DFT results

At the rev-vdW-DF2 level, the band of the antisymmetric deformation of CH3 bonded to C (4 modes per cell) at the reacting site after the step O-H* + Ru(EtCp)(dmpd) → O-Ru(dmpd)* + EtCpH (dmpd = 2,4-dimethylpentadienyl) on (101) surface of α-cristobalite SiO2 with 4.9 Q³ silanols/nm² (1.6 nm² cell) (remark: such values missed their lab check in r2SCAN+rVV10; the product may have lower forms) shows an intensity-weighted harmonic frequency ΣI_iω_i/ΣI_i of 1427 1/cm.